Calculated properties

Rh(100) surface under thermal ALD of Rh with [RhCl(PF3)2]2 and NH3 supplied in turn, doses: 10 Pa for 2 s then 100 Pa for 10 s, with 5 s purges
functional: a mean-field microkinetic model on rev-vdW-DF2 (worse than guessing on published processes)
remark: this model missed its lab check; depends on steps whose barriers are unknown; saturation is unsure, as dense layers rebuild the surface; unlimited, CVD-like growth from an endless supply of gas, with solid Rh2P favoured
net areal density of Rh atoms added per cycle at 400 °C: 0.97 atoms/nm²

thermal ALD of RhSi on Si-terminated MnP-type RhSi(011) (axes b < a < c) from Rh(acac)(CO)2, then SiH2I2, doses: 10 Pa for 2 s then 100 Pa for 10 s, with 5 s purges, acac: acetylacetonate
functional: a mean-field microkinetic model on optB88-vdW//rev-vdW-DF2 (worse than guessing on published processes)
remark: this model missed its lab check; growth from the precursor alone may be false; the precursor already loosens a ligand as it lands; the model has no sink for the precursor's carbon, so any that stays limits growth; some by-products' volatility is assumed; self-limited growth, with solid SiO2 favoured; the cycles swing, perhaps falsely, and their mean is taken
net areal density of Rh atoms added per cycle at 400 °C: 0.34 atoms/nm²
net areal density of Si atoms added per cycle at 400 °C: 0.45 atoms/nm²